Simulation summary

1. 4H-silicon carbide, vanadium replacing silicon complexed with fluorine replacing carbon, 4H polytype, charge +1, spin 3/2, on the hexagonal site of C and the quasi-cubic site of Si, about C1 symmetry, nucleus: Si with 4 C at 1.85 to 1.89 Å, 3.08 Å from the atom with the most spin: HSE06 (remark: this charge is never the stable one; a state with opposed spins is lower; the ground state is unsure) atomic spin population (Voronoi partitioning) 0.019 electrons, PAW-sphere s spin population of the atom 0.006 electrons, p contribution to the site's PAW-sphere spin magnetisation 0.007 electrons, Nd↑ − Nd↓ in the atom's PAW sphere 0.001 electrons
2. monoclinic hafnium oxide, lithium-strontium pair (Li_i–Sr_Hf), charge 0, spin 1/2, about C1 symmetry, nucleus: Hf with 7 O at 2.02 to 2.70 Å and 1 Li at 2.57 Å, 2.7 Å from the atom with the most spin: PBEsol on HSE06 geometries (remark: this charge is never the stable one) atomic spin population (Voronoi partitioning) -0.009 electrons
3. alpha-alumina, hafnium-fluorine pair (Hf_Al–F_O), charge -1, spin 1/2, about C1 symmetry, nucleus: Hf with 5 O at 2.05 to 2.37 Å and 1 F at 2.11 Å, part of the defect and with the most spin: PBEsol on HSE06 geometries atomic spin population (Voronoi partitioning) 0.471 electrons
4. diamond cubic Si (space group Fd-3m), Al on Si's site next to Se on Si's site, charge 0, spin 1/2, about C3v symmetry, nucleus: Se with 3 Si at 2.50 to 2.51 Å and 1 Al at 2.55 Å, part of the defect, 2.5 Å from the atom with the most spin: HSE06 (remark: probably depends on the cell's size) atomic spin population (Voronoi partitioning) 0.037 electrons, PAW-sphere s spin population of the atom 0.040 electrons, p contribution to the site's PAW-sphere spin magnetisation -0.015 electrons, Nd↑ − Nd↓ in the atom's PAW sphere 0.002 electrons
5. ordered Hf0.5Zr0.5O2 (space group Pc, monoclinic), tantalum-fluorine pair (Ta_Hf–F_O), polar orthorhombic phase, Hf and Zr in alternate (001) planes, charge -1, spin 1/2, on the O site with 2 Hf and 2 Zr at a mean 2.19 Å, about C1 symmetry, nucleus: Ta with 6 O at 1.99 to 2.42 Å and 1 Zr at 2.91 Å, part of the defect and with the most spin: PBEsol on HSE06 geometries (remark: this charge is never the stable one) atomic spin population (Voronoi partitioning) 0.474 electrons
6. diamond-cubic germanium, silver substitutional, at the measured lattice, charge -2, spin 1/2, about Cs symmetry, nucleus: Ge with 4 Ge at 2.44 to 2.45 Å, 3.99 Å from the atom with the most spin, mean of 3 alike: PBEsol on HSE06 geometries (remark: probably depends on the cell's size; sensitive to the k-mesh) atomic spin population (Voronoi partitioning) 0.019 electrons
7. 3C-gallium phosphide, technetium replacing gallium, charge -1, spin 1/2, about C3v symmetry, nucleus: Ga with 4 P at 2.34 to 2.37 Å, 3.93 Å from the atom with the most spin, mean of 3 alike: DD-PBE0 on HSE06 geometries atomic spin population (Voronoi partitioning) 0.035 electrons
8. hexagonal gallium nitride, oxygen-manganese pair (O_N–Mn_Ga), charge +1, spin 2, about Cs symmetry, nucleus: Mn with 3 N at 1.93 to 1.94 Å and 1 O at 2.15 Å, part of the defect and with the most spin: PBEsol on HSE06 geometries atomic spin population (Voronoi partitioning) 3.601 electrons